Calculated properties

When orthorhombic AlGaTe3 (Imm2) (superlattice with 1/1 periodicity) is calculated with WC, the CBM effective mass is 0.30 m0.
When rhombohedral NbSeSH (R3m) (superlattice with 1/1 periodicity) is calculated with rev-vdW-DF2, the CBM effective mass is 0.70 m0.